Simulation summary

| Compound | Symmetry | System | Functional | Energy relative to the unstrained cell [meV/atom] | Uniaxial stress, positive in tension [GPa] |
|---|---|---|---|---|---|
| monoclinic CdCa₂IBr₅ | Cm | [010] axis strained uniaxially by -1.2% | PET-OMAD-S+D3(BJ) (machine-learned potential) | 0.494 | -0.448 |